First-principles data

Q: What does finite-field PBEsol give for those unreacted O-H bonds that were held in place (4 per cell) around the step O-H* + Si(nPr)Cl3 → O-Si(nPr)Cl2* + HCl on amorphous SiO2 slab bearing 4.1 OH per square nanometer of surface (computational cell 1.5 nm² in area) (remark: not checked against measurements; one small patch, and a learned potential made the glass; each bond is taken as a local mode)?
A: The pre-reaction IR intensity summed over their stretching modes, with the field perpendicular to the surface is 33 km/mol.

Q: What does finite-field PBEsol give for those unreacted Si-H bonds that were held in place (4 per cell) around the step Si-H* + SiCl4 → Si-SiCl3* + HCl on hydrogen-terminated silicon (100)-(2×1) with one hydrogen atom at each end of every dimer (computational cell 1.2 nm² in area) (remark: not checked against measurements; the product may have lower forms; each bond is taken as a local mode)?
A: The ΣI_IR of their stretches (after the step, E ∥ surface normal) is 30 km/mol.

Q: What does finite-field PBEsol give for those unreacted O-H bonds that were held in place (4 per cell) around the step O-H* + HfCl4 → O-HfCl3* + HCl on amorphous HfO2 slab bearing 6.7 OH per square nanometer of surface (computational cell 1.2 nm² in area) (remark: not checked against measurements; one small patch, and a learned potential made the glass; the product may have lower forms; each bond is taken as a local mode)?
A: The ΣI_IR of their stretches (after the step, E ∥ surface normal) is 360 km/mol.

Task: estimate the finite-field PBEsol result for those unreacted O-H bonds that were held in place (16 per cell) around the step O-H* + SiMe3Cl → O-SiMe3* + HCl on hydroxyl-covered (0001) face of alpha-Al2O3 with 15.3 bridged OH groups/nm² (computational cell 1.4 nm² in area) (remark: not checked against measurements; each bond is taken as a local mode).
Answer: pre-reaction IR intensity summed over their stretching modes, with the field perpendicular to the surface 85 km/mol

Task: estimate the finite-field PBEsol result for those unreacted O-H bonds that were held in place (1 per cell) around the step O-H* + HfCl4 → O-HfCl3* + HCl on fully OH-covered Si-face 4H-SiC(0001) surface (one OH on each surface Si) (computational cell 1.0 nm² in area) (remark: not checked against measurements; an idealized termination; each bond is taken as a local mode).
Answer: pre-reaction IR intensity summed over their stretching modes, with the field perpendicular to the surface 7 km/mol

Task: estimate the finite-field PBEsol result for those unreacted N-H bonds that were held in place (7 per cell) around the step N-H* + Hf(NMe2)4 → N-Hf(NMe2)3* + HNMe2 on NH2/NH-terminated amorphous Si3N4 (4.3 NH2/nm², 4.3 NH/nm²) (computational cell 1.2 nm² in area) (remark: not checked against measurements; one small patch, and a learned potential made the glass; the product may have lower forms; each bond is taken as a local mode).
Answer: ΣI_IR of their stretches (after the step, E ∥ surface normal) 23 km/mol

Task: estimate the finite-field PBEsol result for those unreacted Ge-H bonds that were held in place (3 per cell) around the step S-H* + MoO2Cl2 → S-MoO2Cl* + HCl on SH/H-terminated Ge(100)-(2×1) (one of each per dimer, all SH on the same side of the dimer row) (computational cell 1.3 nm² in area) (remark: not checked against measurements; each bond is taken as a local mode).
Answer: pre-reaction IR intensity summed over their stretching modes, with the field perpendicular to the surface 26 km/mol